First-principles data

- NaGeN (R3m): HSE06+D3 calculated lowest direct bandgap 3.39 eV, crystallographic density Dx 4.51 g/cm³, ΔE vs. competing phases 36 meV/atom